Calculated properties

Sc3Cu3Sb4 [I-43d] | r2SCAN + SOC | Eg (r2SCAN+SOC): 0.27 eV